Simulation summary

formula & case & theory & remark & result \\
\hline
free-standing β-Ga2O3 (-201) slab (C2/m phase) with 6 cation layers & indexed on a 12.2 × 3.0 × 5.8 Å cell, 2×1 cell, with 1 × (O replaced by 2 F) on each face per 45 Å² cell & r2SCAN+rVV10 & not checked against measurements & mean d(cation–F) for 1-coordinate F at the surface 1.74 Å; mean Bader charge on surface fluorine atoms coordinated to 1 cation -0.71 e; ⟨dM–F⟩ for surface μ_3-F 2.08 Å; average Bader charge of surface F_3c -0.77 e; ⟨dM–O⟩ for surface μ_3-O 1.88 Å; average Bader charge of surface O_3c -1.27 e \\
unsupported (101) nanosheet comprising 8 cationic layers of orthorhombic Pca21-ZrO2 & bulk polarization along c, 1×2 supercell, F⁻ bound to the positive termination and F in place of O on the negative one, 1 of each per 74 Å² cell & r2SCAN+rVV10 & not checked against measurements & mean bond length of F bound to 1 cation (at the polarization's negative face) 1.92 Å; mean Bader charge of F bound to 1 cation (at the polarization's negative face) -0.71 e; average bond length of 2-fold coordinated O at the negative polar surface 2.01 Å; ⟨q_Bader⟩ of O bound to 2 cations at the P− face -1.25 e; average bond length of 3-fold coordinated O at the negative polar surface 2.13 Å; ⟨q_Bader⟩ of O bound to 3 cations at the P− face -1.32 e \\
substrate-free Hf0.5Zr0.5O2 film 8 cation layers thick, cut parallel to the (112) plane of the tetragonal P42/nmc crystal & Miller indices referred to a 3.6 × 3.6 × 5.2 Å cell, alternating Hf and Zr planes, 1 HF adsorbed per 37 Å² cell on each surface & r2SCAN+rVV10 & not checked against measurements; it may have no barrier to the lower form; sensitive to the arrangement of H; only metastable & mean bond length of F bound to 1 cation (at the face with the higher vacuum level) 1.94 Å; mean Bader charge of F bound to 1 cation (at the face with the higher vacuum level) -0.72 e; average bond length d_avg of O coordinated to 3 metal atoms at the surface with higher E_vac 2.09 Å; average Bader charge of O bonded to 3 cations at the surface with the higher vacuum level -1.30 e; mean bond length of OH with 1 nearest-neighbour cation at the face of higher vacuum energy 1.92 Å; ⟨q_Bader⟩ for OH coordinated by 1 cation on the higher-E_vac surface -0.61 e \\
free-standing (110) film of 10 cation layers cut from zinc blende (F-43m) AlN & indexed with a = 4.4 Å, b = 4.4 Å, c = 4.4 Å, (2×2) slab, each surface with 3 adsorbed HF per 54 Å² & r2SCAN+rVV10 & not checked against measurements & mean d(cation–F) for 1-coordinate F at the surface 1.67 Å; mean Bader charge on surface fluorine atoms coordinated to 1 cation -0.86 e; ⟨dM–N⟩ for surface μ_3-N 1.79 Å; average Bader charge of surface N_3c -2.31 e; average M–NH bond length for surface NH coordinated to 3 cations 1.89 Å; average Bader charge of surface NH bonded to 3 cations -1.60 e \\
m-HfO2 (100) slab in vacuum (P21/c, 6 cation layers) & exchange of one O for 2 F on both faces, 1 per face per 27 Å² cell & r2SCAN+rVV10 & not checked against measurements & mean d(cation–F) for 1-coordinate F at the surface 1.90 Å; mean Bader charge on surface fluorine atoms coordinated to 1 cation -0.68 e; ⟨dM–F⟩ for surface μ_2-F 2.09 Å; average Bader charge of surface F_2c -0.73 e; ⟨dM–O⟩ for surface μ_2-O 1.95 Å; average Bader charge of surface O_2c -1.19 e \\
a free-standing (110) film of 8 cation layers cut from cubic (fluorite, Fm-3m) CeO2 & with 1 × (O replaced by 2 F) on each face per 42 Å² cell & r2SCAN+rVV10 & not checked against measurements & mean d(cation–F) for 1-coordinate F at the surface 2.06 Å; mean Bader charge on surface fluorine atoms coordinated to 1 cation -0.66 e; ⟨dM–F⟩ for surface μ_3-F 2.47 Å; average Bader charge of surface F_3c -0.77 e; ⟨dM–O⟩ for surface μ_3-O 2.27 Å; average Bader charge of surface O_3c -1.13 e \\
a free-standing (001) film of 6 cation layers cut from θ (C2/m) Al2O3 & indexed on a 11.8 × 2.9 × 5.6 Å cell, 2×1 cell, with 2 HF taken up on each face per 34 Å² cell & r2SCAN+rVV10 & not checked against measurements & mean d(cation–F) for 1-coordinate F at the surface 1.67 Å; mean Bader charge on surface fluorine atoms coordinated to 1 cation -0.85 e; ⟨dM–O⟩ for surface μ_3-O 1.78 Å; average Bader charge of surface O_3c -1.66 e; ⟨dM–O⟩ for surface μ_4-O 1.93 Å; average Bader charge of surface O_4c -1.68 e \\
a free-standing (101) film of 4 cation layers cut from anatase (I41/amd) TiO2 & 2×1 cell, with 1 × (O replaced by 2 F) on each face per 39 Å² cell & r2SCAN+rVV10 & not checked against measurements & mean d(cation–F) for 1-coordinate F at the surface 1.76 Å; mean Bader charge on surface fluorine atoms coordinated to 1 cation -0.58 e; ⟨dM–F⟩ for surface μ_2-F 1.99 Å; average Bader charge of surface F_2c -0.71 e; ⟨dM–O⟩ for surface μ_2-O 1.82 Å; average Bader charge of surface O_2c -1.01 e \\